DFT results

Y2Sc2Si2C in I4/mmm by r2SCAN meta-GGA -> CIELAB lightness 75, a* value -1, b* coordinate in CIELAB colour space 6, CIELAB chroma C* 6